{"compound": "Hf replacing In, plus added H, near the interface of an amorphous HfO2 layer on amorphous In2O3", "system": "3.0 Å into the a-In2O3 from interface 1", "method": "HISS", "remark": "one site in one model; a metastable level in HSE06; the glass itself may hold the carrier; includes a wider rearrangement of the stack; the same calculation in HSE06 missed its lab check", "(+4/+3) charge transition level above the VBM of amorphous In2O3 [eV]": 2.86}